SevenNet-l3i5 (machine-learned potential) predicts that cadmium germanium nitride (CdGeN2) in #122 has a lowest zone-center optical phonon frequency (negative if imaginary) of 112.5 cm^-1.
HSE06 predicts that ordered Cd0.2Zn0.8O in #160 ((0001) biaxial strain, ε = +3%) has a lowest zone-center optical phonon frequency (negative if imaginary) of 46.01 cm^-1.
PBEsol predicts that InAl5As3P3 in #156 ((0001) biaxial strain, ε = -2%) has a lowest zone-center optical phonon frequency (negative if imaginary) of 35.40 cm^-1.
rVV10 gives 1T-tin diselenide (shear strain of +1.12% between the [11-20] and [0001] directions) (remark: doubtful: it relaxed to a cell whose proportions differ from the given one's by over 8%) a lowest zone-center optical phonon frequency (negative if imaginary) of 116.6 cm^-1.
HSE06 predicts that cubic tungsten trioxide (under biaxial strain of +3.6% in the (111) plane, other dimensions fixed) has a lowest zone-center optical phonon frequency (negative if imaginary) of -455.8 cm^-1.
r²SCAN predicts that Ta2Co in #140 (under biaxial strain of -3% in the (001) plane, other dimensions fixed) has a lowest zone-center optical phonon frequency (negative if imaginary) of 114.5 cm^-1.
SevenNet-l3i5 (machine-learned potential) gives Cs2AgBr in #123 a lowest zone-center optical phonon frequency (negative if imaginary) of 28.47 cm^-1.
r²SCAN gives Mg6SnO8 in #225 a lowest zone-center optical phonon frequency (negative if imaginary) of 178.8 cm^-1, a mean κ_lat (T = 300 K) of 11.54 W/mK and an isotopically pure lattice thermal conductivity κ_pure at 300 K, averaged over x, y and z of 11.82 W/mK.
r2SCAN+D3(BJ) predicts that H5NBr2 in #44 (with the lattice vectors of H5NCl2) has a lowest zone-center optical phonon frequency (negative if imaginary) of 70.71 cm^-1.
MACE-MPA-0 (machine-learned potential) gives PbCdSnTe3 in Imm2 a lowest zone-center optical phonon frequency (negative if imaginary) of -31.31 cm^-1.
HSE12 predicts that ordered In0.5Al0.5P0.25As0.75 in #115 ((110) biaxial strain, ε = +2%) has a lowest zone-center optical phonon frequency (negative if imaginary) of 62.16 cm^-1.
PBEsol predicts that InMoO4F in C2/m (+3% uniaxial strain along [001], other dimensions held) has a lowest zone-center optical phonon frequency (negative if imaginary) of 33.65 cm^-1, a mean electronic dielectric constant ε∞ of 2.978 and a directionally averaged long-wavelength refractive index of 1.726.